First-principles data

We ran r2SCAN meta-GGA on orthorhombic AgCu3 in Pmma, #51 and found that its reflectance (450 nm) is 56 %, its reflectance (550 nm) is 67 %, its reflectance (633 nm) is 76 % and its reflectance (650 nm) is 79 %.

We ran r2SCAN meta-GGA on Ni2RuIr in Cm and found that its reflectance (450 nm) is 72 %, its reflectance (550 nm) is 76 %, its reflectance (633 nm) is 77 % and its reflectance (650 nm) is 78 %.

We ran r2SCAN meta-GGA on tetragonal TlTcZr2 in P4/mmm, #123 and found that its reflectance (450 nm) is 57 %, its reflectance (550 nm) is 57 %, its reflectance (633 nm) is 59 % and its reflectance (650 nm) is 60 %.

We ran r2SCAN meta-GGA on orthorhombic Ga2ScY in Amm2, #38 and found that its reflectance (450 nm) is 39 %, its reflectance (550 nm) is 47 %, its reflectance (633 nm) is 49 % and its reflectance (650 nm) is 50 %.

When orthorhombic Sn3Rh4Sr2 in Cmce, #64 is calculated with r2SCAN meta-GGA, the reflectance (450 nm) is 49 %, the reflectance (550 nm) is 53 %, the reflectance (633 nm) is 57 % and the reflectance (650 nm) is 57 %.

We ran r2SCAN meta-GGA on orthorhombic IrRh5Ta6 in Immm, #71 and found that its reflectance (450 nm) is 57 %, its reflectance (550 nm) is 57 %, its reflectance (633 nm) is 50 % and its reflectance (650 nm) is 49 %.

We ran r2SCAN meta-GGA on Nb3CuN in Cmcm and found that its reflectance (450 nm) is 53 %, its reflectance (550 nm) is 56 %, its reflectance (633 nm) is 57 % and its reflectance (650 nm) is 57 %.

We ran r2SCAN meta-GGA on tetragonal AuMg4Ge in P4/mmm, #123 and found that its reflectance (450 nm) is 45 %, its reflectance (550 nm) is 38 %, its reflectance (633 nm) is 46 % and its reflectance (650 nm) is 50 %.

We ran r2SCAN meta-GGA on tetragonal Ag4Si in P-42_1c, #114 and found that its reflectance (450 nm) is 63 %, its reflectance (550 nm) is 64 %, its reflectance (633 nm) is 63 % and its reflectance (650 nm) is 63 %.

When trigonal TaTi2S6 in P-31m, #162 is calculated with r2SCAN+rVV10, the reflectance (450 nm) is 28 %, the reflectance (550 nm) is 42 %, the reflectance (633 nm) is 40 % and the reflectance (650 nm) is 40 %.

When cubic Ga12AuLa4 in Im-3m, #229 is calculated with r2SCAN meta-GGA, the reflectance (450 nm) is 64 %, the reflectance (550 nm) is 70 %, the reflectance (633 nm) is 69 % and the reflectance (650 nm) is 69 %.

We ran r2SCAN meta-GGA on triclinic Mo2W in P-1, #2 and found that its reflectance (450 nm) is 59 %, its reflectance (550 nm) is 58 %, its reflectance (633 nm) is 59 % and its reflectance (650 nm) is 58 %.

We ran r2SCAN+rVV10 on rhombohedral La8SiTe4S3 in R-3m, #166 and found that its reflectance (450 nm) is 26 %, its reflectance (550 nm) is 22 %, its reflectance (633 nm) is 20 % and its reflectance (650 nm) is 21 %.

We ran r2SCAN meta-GGA on monoclinic Ir3Te2Se4 in C2/m, #12 and found that its reflectance (450 nm) is 47 %, its reflectance (550 nm) is 42 %, its reflectance (633 nm) is 42 % and its reflectance (650 nm) is 43 %.

We ran r2SCAN meta-GGA on tetragonal Sn3GaAu4La2 in P-4m2, #115 and found that its reflectance (450 nm) is 53 %, its reflectance (550 nm) is 54 %, its reflectance (633 nm) is 55 % and its reflectance (650 nm) is 54 %.

We ran r2SCAN meta-GGA on orthorhombic PtRuNb in Cmcm, #63 and found that its reflectance (450 nm) is 58 %, its reflectance (550 nm) is 61 %, its reflectance (633 nm) is 62 % and its reflectance (650 nm) is 62 %.